Computed values

Q: What does r2SCAN on r2SCAN+rVV10 geometries give for the 6-cation-layer free-standing (10-10) slab of hexagonal wurtzite ZnO (P63mc) (unpassivated slab, 2×1 in-plane supercell, 1 Mg in place of Zn per 34 Å², dopants in the second cation plane) (remark: not checked against measurements)?
A: The solution energy (taking up rock-salt MgO and giving off wurtzite ZnO) is 0.204 eV per Mg and the ΔE_vac(doped) − ΔE_vac(undoped) with ΔE_vac taken as dopant-side face minus far face is 0.01 eV.